Relaxed structures from a DFT study of O on As's site at the As core of the 30° Shockley partial in AlAs (F-43m)

They can include metastable forms and reference structures, such as a clean host or a free molecule. Learned potentials proposed many of the starting structures, and made any amorphous part.

The defect in the dipole's cell (Al288As287O, charge -2, net moment 1 μB), relaxed in r2SCAN:
576
Lattice="21.4726 -19.6914 0.9582 20.3661 19.6914 -0.876 0 0 16.0645" pbc="T T T"
As 12.513 9.404 -0.386
Al 14.846 10.218 -0.258
Al 28.778 10.284 -0.29
As 17.204 6.128 -0.217
As 24.189 6.141 -0.174
Al 19.529 6.946 -0.176
Al 26.5 6.968 -0.224
As 19.515 9.406 -0.186
As 26.476 9.427 -0.22
Al 21.838 10.23 -0.174
As 14.88 12.686 -0.228
Al 24.173 13.517 -0.156
Al 24.251 3.682 -0.123
As 21.853 12.689 -0.133
Al 17.214 13.505 -0.147
As 17.282 15.967 -0.054
As 24.211 15.972 -0.075
Al 15.151 0.385 0.036
Al 19.619 16.803 -0.026
As 12.884 -0.442 0.078
Al 26.906 -2.862 0.215
Al 12.991 -2.874 0.265
As 31.695 -3.596 0.367
Al 31.673 -6.084 0.468
As 8.414 -6.962 0.629
Al 10.721 -6.129 0.557
As 10.702 -3.679 0.636
Al 6.155 -2.874 0.733
Al 34.051 -2.818 0.83
As 6.364 -0.429 0.94
Al 4.075 0.414 1.021
As 41.28 -0.425 1.084
Al 38.984 0.411 1.141
As 34.217 -0.373 1.233
As 4.27 2.872 1.218
Al 6.649 3.611 1.303
As 6.673 6.096 1.387
Al 34.546 3.758 1.484
As 34.583 6.208 1.524
Al 9.008 6.916 1.531
As 11.271 2.612 1.595
As 32.237 3.027 1.64
Al 11.347 10.255 1.597
Al 10.971 0.061 1.659
Al 13.636 3.523 1.743
As 13.651 6.032 1.684
Al 29.953 7.025 1.667
As 29.938 9.47 1.693
Al 27.72 3.69 1.828
As 20.705 6.134 1.836
As 27.662 6.152 1.776
Al 15.986 6.894 1.774
Al 23.023 6.958 1.833
As 16.003 9.372 1.759
As 23.005 9.419 1.829
Al 18.334 10.206 1.819
Al 25.322 10.253 1.796
As 25.334 12.715 1.838
As 30.082 -0.426 1.917
As 18.444 2.856 1.871
As 25.416 2.862 1.889
Al 20.761 3.674 1.891
As 18.365 12.673 1.861
Al 20.692 13.503 1.883
As 23.249 -0.422 2.027
Al 18.586 0.401 2.028
Al 25.554 0.404 1.997
As 20.752 15.964 1.972
Al 23.08 16.8 1.956
As 16.294 -0.427 2.061
As 18.764 -16.816 2.216
Al 21.084 -15.991 2.178
Al 21.138 -6.15 2.244
As 21.078 -3.693 2.17
Al 16.42 -2.879 2.191
Al 23.392 -2.877 2.173
As 21.147 -13.529 2.252
Al 16.528 -12.686 2.315
Al 23.475 -12.714 2.259
As 23.495 -10.251 2.282
As 16.532 -10.232 2.339
Al 18.846 -9.42 2.287
Al 25.826 -9.442 2.324
As 18.823 -6.964 2.266
As 25.815 -6.977 2.291
As 14.127 -3.7 2.289
As 28.098 -3.69 2.264
Al 30.422 -2.83 2.303
Al 32.215 0.673 2.305
Al 28.142 -6.151 2.359
Al 14.183 -6.145 2.35
As 30.497 -10.288 2.455
Al 11.892 -9.422 2.474
As 11.882 -6.978 2.515
As 32.842 -6.951 2.507
O 9.45 -0.752 2.54
Al 9.526 -2.619 2.595
Al 35.186 -6.163 2.727
Al 7.283 -6.126 2.651
As 7.292 -3.659 2.728
As 35.244 -3.699 2.819
Al 37.601 -2.887 2.919
Al 7.837 0.136 2.876
As 2.868 -0.429 2.977
Al 0.578 0.415 3.036
As 37.822 -0.431 3.127
Al 35.521 0.376 3.225
As 7.873 2.661 3.275
As 35.665 2.86 3.452
Al 10.183 3.549 3.565
As 10.18 6.046 3.558
Al 33.429 7.017 3.552
As 12.512 9.395 3.624
Al 31.141 3.834 3.68
As 31.1 6.267 3.671
Al 12.502 6.908 3.667
Al 28.777 10.266 3.716
As 14.895 2.812 3.788
As 28.886 2.865 3.825
As 17.19 6.108 3.795
As 24.188 6.137 3.838
Al 19.517 6.933 3.835
Al 26.498 6.967 3.787
As 19.509 9.396 3.828
As 26.471 9.423 3.793
Al 14.843 10.219 3.754
Al 21.833 10.222 3.84
As 14.871 12.69 3.787
As 12.579 -0.455 3.877
As 21.938 2.856 3.908
Al 17.226 3.643 3.851
Al 24.246 3.678 3.889
As 21.849 12.682 3.881
Al 17.206 13.505 3.87
Al 24.17 13.512 3.861
As 24.21 15.968 3.946
As 19.776 -0.422 4.034
As 26.687 -0.42 4.038
Al 14.929 0.348 3.96
Al 22.074 0.399 4.022
Al 28.99 0.386 3.96
As 17.268 15.968 3.969
Al 19.604 16.802 3.992
As 22.236 -16.814 4.177
Al 17.605 -15.994 4.238
Al 24.577 -15.999 4.186
As 17.597 -3.696 4.202
As 24.575 -3.699 4.204
Al 19.899 -2.876 4.166
Al 26.896 -2.869 4.239
As 17.669 -13.528 4.308
As 24.637 -13.534 4.266
Al 19.987 -12.708 4.267
Al 26.98 -12.737 4.33
As 27.002 -10.262 4.343
As 20.003 -10.246 4.293
Al 22.325 -9.431 4.285
As 15.351 -6.968 4.345
As 22.308 -6.97 4.261
Al 24.632 -6.158 4.284
Al 17.657 -6.148 4.275
Al 12.926 -2.847 4.28
Al 15.372 -9.417 4.358
Al 29.336 -9.436 4.44
As 29.347 -6.954 4.39
As 31.708 -3.59 4.379
As 13.062 -10.232 4.457
Al 10.688 -6.123 4.5
Al 31.677 -6.083 4.481
As 10.635 -3.661 4.523
As 8.396 -6.979 4.639
Al 6.16 -2.886 4.788
Al 34.088 -2.85 4.832
As 6.426 -0.439 4.862
Al 4.109 0.4 4.948
Al 32.282 0.672 4.895
As 41.234 -0.424 5.103
Al 38.936 0.411 5.174
As 4.281 2.858 5.219
As 34.421 -0.44 5.268
Al 6.661 3.591 5.267
As 6.678 6.082 5.363
Al 34.566 3.763 5.484
As 34.589 6.212 5.54
Al 9.012 6.903 5.539
As 11.403 2.777 5.647
Al 11.347 10.251 5.609
As 32.278 3.004 5.659
As 13.693 6.111 5.706
Al 29.947 7.031 5.697
As 29.933 9.472 5.713
Al 13.721 3.637 5.774
Al 27.71 3.692 5.818
As 20.698 6.125 5.849
As 27.656 6.153 5.788
Al 16.021 6.934 5.791
Al 23.016 6.943 5.846
As 16.019 9.4 5.772
As 22.99 9.401 5.844
Al 18.347 10.22 5.834
Al 25.306 10.221 5.813
As 18.435 2.851 5.878
As 25.408 2.861 5.901
Al 20.754 3.665 5.903
As 18.371 12.682 5.873
As 25.3 12.672 5.858
Al 20.696 13.509 5.897
As 16.239 -0.423 5.975
As 30.273 -0.361 5.959
Al 11.626 0.321 6.016
Al 18.55 0.393 5.995
Al 25.522 0.402 6.026
As 20.752 15.969 5.983
Al 23.076 16.811 5.969
As 23.226 -0.426 6.05
As 18.751 -16.816 6.232
Al 21.075 -15.991 6.193
As 21.072 -3.694 6.189
Al 16.405 -2.87 6.189
Al 23.386 -2.88 6.191
As 21.143 -13.528 6.267
Al 16.532 -12.682 6.33
Al 23.471 -12.71 6.271
As 23.496 -10.246 6.296
Al 18.845 -9.419 6.306
Al 25.828 -9.435 6.337
As 18.82 -6.963 6.286
As 25.823 -6.968 6.305
Al 14.172 -6.152 6.349
Al 21.135 -6.15 6.263
As 14.115 -3.705 6.268
As 28.123 -3.669 6.276
Al 30.452 -2.794 6.315
As 16.531 -10.229 6.359
Al 28.153 -6.136 6.373
As 30.5 -10.299 6.466
Al 11.888 -9.423 6.468
As 11.868 -6.979 6.472
As 32.84 -6.954 6.522
Al 9.556 -2.96 6.634
Al 7.243 -6.195 6.676
Al 35.183 -6.163 6.751
As 7.248 -3.762 6.766
As 35.232 -3.698 6.859
Al 37.586 -2.879 6.945
As 2.892 -0.416 6.942
As 9.602 -0.581 6.976
Al 0.595 0.414 7.017
Al 7.434 0.388 6.985
As 37.774 -0.418 7.181
Al 35.473 0.44 7.31
As 7.794 2.828 7.322
As 35.663 2.901 7.481
Al 10.181 3.569 7.598
As 10.178 6.065 7.584
Al 33.423 7.02 7.567
As 12.515 9.412 7.643
Al 31.119 3.769 7.672
As 31.108 6.22 7.678
Al 12.505 6.929 7.689
Al 28.771 10.254 7.738
As 14.953 2.848 7.812
As 28.851 2.888 7.832
As 17.212 6.135 7.814
Al 26.494 6.952 7.807
As 19.515 9.407 7.845
As 26.467 9.407 7.811
Al 14.85 10.224 7.771
As 14.881 12.691 7.802
Al 29.024 0.437 7.913
As 21.934 2.853 7.923
Al 17.264 3.674 7.873
Al 24.246 3.674 7.906
As 24.182 6.131 7.856
Al 19.534 6.947 7.853
Al 21.836 10.226 7.857
As 21.843 12.685 7.899
Al 17.215 13.508 7.884
Al 24.16 13.511 7.877
As 12.913 -0.445 8.039
As 19.733 -0.418 8.033
As 26.722 -0.411 8.026
Al 15.171 0.39 8.021
Al 22.044 0.395 8.035
As 17.28 15.969 7.978
As 24.195 15.968 7.961
Al 19.616 16.805 8.007
As 22.238 -16.814 8.183
Al 24.578 -15.997 8.188
As 17.578 -3.688 8.21
As 24.581 -3.693 8.216
Al 19.885 -2.872 8.179
Al 26.905 -2.862 8.247
Al 17.61 -15.985 8.26
As 17.671 -13.522 8.326
As 24.638 -13.533 8.271
Al 19.988 -12.704 8.284
Al 26.984 -12.748 8.323
As 27.004 -10.27 8.348
As 20.005 -10.243 8.309
Al 22.326 -9.428 8.301
As 22.311 -6.967 8.276
Al 24.636 -6.153 8.297
Al 17.643 -6.143 8.289
Al 12.979 -2.894 8.292
Al 15.361 -9.414 8.375
Al 29.336 -9.439 8.449
As 15.332 -6.961 8.359
As 29.345 -6.957 8.404
As 31.696 -3.597 8.399
As 13.044 -10.218 8.475
Al 10.74 -6.244 8.533
Al 31.674 -6.086 8.497
As 10.741 -3.839 8.56
As 8.406 -7.003 8.657
Al 6.139 -2.875 8.79
Al 34.053 -2.818 8.861
As 6.216 -0.413 8.955
Al 3.967 0.426 9.009
As 41.285 -0.422 9.11
Al 38.988 0.41 9.171
As 4.245 2.881 9.245
As 34.221 -0.372 9.267
Al 6.613 3.669 9.312
As 6.66 6.139 9.399
Al 34.544 3.764 9.519
As 34.579 6.217 9.562
Al 9.008 6.926 9.559
Al 11.35 10.263 9.628
As 11.432 2.812 9.664
As 32.237 3.029 9.674
As 13.705 6.132 9.722
Al 29.952 7.021 9.701
As 29.938 9.463 9.727
Al 13.75 3.663 9.787
As 27.66 6.148 9.809
Al 16.033 6.949 9.809
As 16.024 9.413 9.792
Al 25.31 10.227 9.827
As 30.083 -0.424 9.949
As 18.454 2.86 9.903
As 25.412 2.86 9.921
Al 20.767 3.674 9.923
Al 27.717 3.687 9.861
As 20.706 6.133 9.869
Al 23.022 6.95 9.865
As 22.995 9.407 9.861
Al 18.352 10.228 9.852
As 18.372 12.69 9.894
As 25.307 12.679 9.868
Al 20.697 13.513 9.918
Al 11.72 0.375 10.015
Al 18.597 0.404 10.049
Al 25.546 0.402 10.026
As 20.752 15.973 10.007
Al 23.078 16.81 9.992
As 9.54 -0.592 10.055
As 16.305 -0.416 10.074
As 23.237 -0.422 10.053
As 18.762 -16.816 10.245
Al 21.081 -15.99 10.204
As 21.071 -3.691 10.198
Al 16.424 -2.87 10.223
Al 23.388 -2.877 10.203
As 21.148 -13.528 10.28
Al 16.527 -12.683 10.348
Al 23.475 -12.712 10.284
As 23.495 -10.249 10.309
Al 18.843 -9.418 10.32
Al 25.826 -9.441 10.345
As 18.817 -6.961 10.296
As 25.816 -6.976 10.318
Al 21.134 -6.148 10.275
As 14.131 -3.699 10.314
As 28.099 -3.689 10.295
Al 30.423 -2.829 10.334
Al 32.217 0.674 10.338
As 16.527 -10.229 10.372
Al 28.144 -6.15 10.388
Al 14.175 -6.15 10.381
As 30.5 -10.28 10.484
Al 11.891 -9.425 10.516
As 32.844 -6.945 10.539
Al 9.568 -2.945 10.537
As 11.875 -6.983 10.558
Al 7.25 -6.186 10.678
Al 35.189 -6.158 10.759
As 7.263 -3.75 10.753
As 35.247 -3.695 10.851
Al 7.529 0.4 10.926
Al 37.604 -2.884 10.953
As 2.856 -0.417 11.027
Al 0.569 0.416 11.076
As 37.833 -0.428 11.163
Al 35.529 0.377 11.259
As 7.809 2.842 11.319
As 35.668 2.862 11.484
Al 10.19 3.589 11.611
As 10.182 6.081 11.597
Al 33.425 7.029 11.593
Al 31.141 3.836 11.715
As 31.099 6.271 11.708
Al 12.51 6.937 11.706
As 12.517 9.419 11.66
As 14.95 2.858 11.833
As 17.214 6.136 11.832
Al 26.501 6.968 11.822
As 26.475 9.424 11.826
Al 14.851 10.234 11.789
Al 28.782 10.267 11.752
As 14.876 12.702 11.822
As 21.94 2.858 11.943
As 28.885 2.866 11.859
Al 17.269 3.675 11.894
Al 24.247 3.68 11.923
As 24.19 6.139 11.873
Al 19.537 6.95 11.871
As 19.52 9.411 11.862
Al 21.842 10.232 11.874
As 21.856 12.692 11.915
Al 17.212 13.513 11.905
Al 24.176 13.52 11.892
Al 28.988 0.387 11.992
As 17.272 15.975 12.004
As 24.228 15.979 11.974
Al 19.609 16.808 12.029
As 12.824 -0.427 12.094
As 19.774 -0.417 12.068
As 26.683 -0.42 12.068
Al 15.116 0.404 12.064
Al 22.074 0.4 12.054
As 22.224 -16.811 12.207
Al 24.558 -15.986 12.212
As 17.597 -3.692 12.233
As 24.574 -3.7 12.234
Al 19.901 -2.873 12.199
Al 17.607 -15.994 12.27
As 17.672 -13.528 12.339
As 24.632 -13.523 12.296
Al 19.99 -12.709 12.299
As 20.004 -10.246 12.323
Al 22.327 -9.431 12.316
As 22.308 -6.97 12.291
Al 24.634 -6.161 12.314
Al 17.653 -6.146 12.308
Al 12.959 -2.873 12.317
Al 26.895 -2.869 12.269
Al 26.969 -12.711 12.353
As 27 -10.243 12.37
Al 15.369 -9.414 12.393
As 15.345 -6.965 12.379
As 29.349 -6.947 12.421
As 31.71 -3.587 12.411
As 13.054 -10.215 12.51
Al 29.337 -9.427 12.47
Al 31.68 -6.079 12.514
Al 10.705 -6.117 12.569
As 10.663 -3.659 12.608
As 8.408 -6.979 12.67
Al 6.187 -2.88 12.797
Al 34.09 -2.848 12.865
As 6.381 -0.422 12.943
Al 32.283 0.672 12.927
Al 4.083 0.415 13.021
As 41.25 -0.42 13.157
Al 38.946 0.411 13.216
As 4.256 2.878 13.249
As 34.423 -0.439 13.299
Al 6.606 3.686 13.304
As 6.66 6.151 13.407
Al 34.568 3.763 13.516
As 34.592 6.212 13.572
Al 9.008 6.931 13.573
Al 11.349 10.261 13.647
As 11.407 2.809 13.683
As 32.279 3.004 13.692
As 13.699 6.126 13.74
Al 29.949 7.04 13.734
Al 13.73 3.655 13.804
As 27.659 6.159 13.824
Al 16.027 6.945 13.824
As 16.024 9.41 13.806
As 29.936 9.484 13.753
Al 25.318 10.239 13.845
As 18.45 2.859 13.925
As 25.41 2.864 13.936
Al 20.766 3.674 13.943
Al 27.711 3.697 13.852
As 20.707 6.134 13.887
Al 23.024 6.954 13.881
As 23.002 9.413 13.878
Al 18.352 10.227 13.867
As 18.378 12.689 13.907
As 25.323 12.695 13.887
Al 20.704 13.515 13.931
As 30.273 -0.36 13.99
As 20.765 15.975 14.016
Al 23.093 16.816 13.999
As 16.299 -0.421 14.083
As 23.227 -0.425 14.084
Al 11.677 0.372 14.112
Al 18.595 0.402 14.061
Al 25.523 0.404 14.058
Al 21.076 -15.99 14.229
As 21.074 -3.694 14.221
Al 16.424 -2.874 14.234
Al 23.389 -2.879 14.223
As 18.753 -16.816 14.266
As 21.146 -13.527 14.301
Al 23.474 -12.709 14.309
As 23.497 -10.245 14.33
Al 18.848 -9.42 14.337
As 18.822 -6.964 14.316
As 25.824 -6.968 14.339
Al 21.137 -6.15 14.294
As 14.132 -3.707 14.316
As 28.123 -3.668 14.308
Al 30.451 -2.793 14.347
Al 16.535 -12.682 14.362
As 16.533 -10.228 14.39
Al 25.83 -9.436 14.375
Al 14.178 -6.15 14.393
Al 28.153 -6.135 14.405
As 30.499 -10.277 14.5
Al 11.883 -9.389 14.528
As 11.86 -6.933 14.565
As 32.841 -6.946 14.557
Al 7.268 -6.16 14.698
Al 9.595 -2.829 14.716
Al 35.184 -6.159 14.787
As 7.299 -3.717 14.781
As 35.233 -3.695 14.893
Al 37.587 -2.878 14.979
As 2.926 -0.412 15.031
Al 7.501 0.416 15.002
Al 0.618 0.413 15.079
As 37.774 -0.418 15.216
As 9.713 -0.45 15.27
Al 35.473 0.438 15.342
As 7.764 2.863 15.314
As 35.665 2.899 15.512
Al 10.142 3.58 15.626
As 10.168 6.074 15.61
Al 33.425 7.018 15.598
Al 31.12 3.769 15.704
As 31.11 6.221 15.711
Al 12.496 6.919 15.725
As 14.933 2.834 15.845
Al 29.025 0.438 15.945
As 28.852 2.89 15.864
Al 17.25 3.669 15.912
As 21.941 2.857 15.962
As 19.757 -0.418 16.092
As 26.723 -0.411 16.058
Al 22.061 0.399 16.079
As 22.241 -16.813 16.223
Al 24.58 -15.998 16.233
As 24.583 -3.693 16.249
Al 19.895 -2.874 16.217
Al 17.612 -15.986 16.294
As 24.639 -13.534 16.314
Al 19.991 -12.705 16.318
As 20.008 -10.244 16.341
Al 22.329 -9.429 16.335
As 22.313 -6.968 16.309
Al 24.637 -6.154 16.331
Al 17.651 -6.148 16.323
As 17.591 -3.694 16.25
As 17.673 -13.523 16.358
Al 26.983 -12.744 16.387
As 27.003 -10.267 16.396
Al 15.366 -9.416 16.408
As 15.341 -6.964 16.396
As 29.344 -6.954 16.439
As 13.05 -10.221 16.508
Al 29.334 -9.435 16.489
